Simulation summary

Mg5LaY2 (I4/mmm) was studied in DFT (LDA), where its mean density of states in a window of roughly ±0.4 eV centred on EF equals 0.833 states/eV per atom.
Within DFT-PBEsol, NiZrSi (Pnma) is found to have a mean density of states in a window of roughly ±0.4 eV centred on EF of 0.478 states/eV per atom.